Computed values

Compound & Space group & Case & Method & Result & experimental value \\
\hline
Si: the Si(001) surface with 2 F and 1 Si added, structure 36cfc5 & - & - & PBEsol & energy relative to the initial configuration 0.13 eV & - \\
CsCl-type LaIn & #221 & (110) slab & r2SCAN+rVV10 & surface energy per unit area 0.98 J/m² & - \\
MoB2P4 & #194 & - & HSE06 with spin-orbit coupling & computed band gap Eg 0.86 eV & - \\
Ag/[B]-LAU (4 Ge) & - & - & PBE-D3 & −ΔE_ads(CO) 89.9 kJ/mol; −ΔE_ads(CO2) 48.3 kJ/mol; mass per unit volume 2.74 g/cc; PLD 2.5 Å & - \\
GeO2 & #59 & - & HSE06+D3 & computed band gap Eg 4.55 eV & GeO2 (rutile, P42/mnm): optical gap 5.35 eV (direct-allowed transition) \\
CuBeBr3 & #136 & Se at the Br position & r2SCAN+rVV10, against HSE06's band edges & acceptor ionisation energy (EA − EV) 1.67 eV; deepest defect level measured from the nearest band edge 1.67 eV & - \\
LiPN2 & #122 & - & HSE06 hybrid DFT & bulk modulus calculated with the HSE06 hybrid functional 148 GPa; HSE06 shear modulus G 109 GPa; HSE06 Young's modulus 262 GPa & - \\
Ba2ScAlPo5 & #36 & - & r2SCAN meta-GGA & V/N 37.7 Å³ per atom & - \\